Computed values

r²SCAN predicts that InBa₂O₃I (space group P4/nmm, #129) has a net moment of 0.0 μB/atom.

r²SCAN predicts that the (11-23) surface of CaZn4Se5 (space group P3m1) (remark: perhaps lowered by a distortion) has a surface energy of 0.4 J/m2.

r²SCAN gives a (010)-oriented Zr₂RaO₅ surface (space group C2/m, #12) a surface energy of 1.0 J/m2.

r2SCAN with the gap of HSE06, with independent particles gives ScLaNaSbO₆ (space group Pc, #7) a film's extinction coefficient k at 193 nm of 0.29 and a film's refractive index n at 193 nm of 2.78.